Calculated properties

Crystal; Symmetry; System; Method; Result
CuIrPdTi; F-43m; -; r2SCAN; near-Fermi-level density of states (DOS, window half-width ≈ 0.4 eV) 0.359 states/eV per atom
BaCu2O2; I4_1/amd; hydrogen dopant on an oxygen site, 1 in 12; r2SCAN; "cell parameter a 5.742 angstrom; lattice parameter c 9.991 angstrom; mean distance between the dopant and its 2 nearest neighbours 1.624 angstrom; volumetric strain based on volume per atom -0.003 %"